Calculated properties

Ru thermal ALD on Ru(0001) with Ru(PF3)5 as the precursor and N2H4 as the co-reactant, doses: 10 Pa for 2 s then 100 Pa for 10 s, with 5 s purges; a mean-field microkinetic model on r2SCAN+rVV10//rev-vdW-DF2 (worse than guessing on published processes) (remark: this model missed its lab check; no growth of Ru; that may be false, as this functional puts deposition too far uphill); net growth per cycle (GPC) of Ru at 100 °C 0.00 atoms/nm²; net growth per cycle (GPC) of Ru at 300 °C 0.00 atoms/nm²; net growth per cycle (GPC) of Ru at 400 °C 0.00 atoms/nm²